compound & symmetry & functional & remark & single-crystal elastic constant C44 [GPa] & Poisson's ratio (Hill) & polycrystalline longitudinal sound velocity [km/s] & transverse wave speed cT in a polycrystalline solid [km/s] & Debye temperature derived from elastic moduli [K] \\
\hline
Cs2NbVS4 & P-6m2 & DFT-PBEsol & - & 43.23 & 0.237 & 5.058 & 2.968 & 355.1 \\
Cu3Ti3W & #160 & SevenNet-0 (machine-learned potential) & doubtful: it relaxed to a cell whose proportions differ from the given one's by over 8% & 25.34 & 0.415 & 4.551 & 1.730 & 237.5 \\